Computed values

Task: estimate the LAK on r²SCAN geometries result for AlN (P63mc) with Te on 6.25% of the N sites (3.0×10²¹ cm⁻³) (periodic array of neutral dopants, at the undoped r2SCAN lattice, no spin-orbit coupling) (remark: not checked against measurements; the structure may be peculiar to so small a cell).
Answer: theoretical ⟨E⟩ of the 3rd-lowest majority-spin impurity band in the gap w.r.t. the valence band top 2.23 eV, theoretical bottom of the third-lowest majority-spin impurity band in the gap (above the valence band edge) 1.72 eV, theoretical top of the third-lowest majority-spin impurity band in the gap (above the valence band edge) 2.47 eV, f_occ of the third-lowest majority-spin impurity band in the gap 100 %, share on Te of the third-lowest majority-spin impurity band in the gap 2.0 % and share on Te's neighbors of the third-lowest majority-spin impurity band in the gap 37 %

Q: What does LAK on r²SCAN geometries give for rutile GeO2 (P42/mnm) with Mo on 4.17% of the Ge sites (1.5×10²¹ cm⁻³) (periodic array of neutral dopants, at the undoped r2SCAN lattice, no spin-orbit coupling) (remark: not checked against measurements)?
A: The theoretical ⟨E⟩ of the 3rd-lowest majority-spin impurity band in the gap w.r.t. the valence band top is 2.83 eV, the theoretical bottom of the third-lowest majority-spin impurity band in the gap (above the valence band edge) is 2.81 eV, the theoretical top of the third-lowest majority-spin impurity band in the gap (above the valence band edge) is 2.85 eV, the f_occ of the third-lowest majority-spin impurity band in the gap is 0.0 %, the share on Mo of the third-lowest majority-spin impurity band in the gap is 77 % and the share on Mo's neighbors of the third-lowest majority-spin impurity band in the gap is 19 %.